We ran DFT-r2SCAN on Yb<sub>3</sub>Ga<sub>2</sub>Si<sub>3</sub>O<sub>12</sub> [Ia-3d, cubic] and found that its K<sub>0</sub> is 159 GPa.

We ran r²SCAN+U+rVV10 on NiSeO<sub>3</sub> [Pnma, orthorhombic] and found that its K<sub>0</sub> is 122 GPa.

When Rb<sub>17</sub>Na<sub>6</sub>InAl<sub>8</sub>F<sub>48</sub> [R3m, rhombohedral] is calculated with DFT-r2SCAN, the K<sub>0</sub> is 46 GPa.

We ran DFT-r2SCAN on Ti<sub>3</sub>WC<sub>4</sub> [Cmmm, orthorhombic] and found that its K<sub>0</sub> is 296 GPa.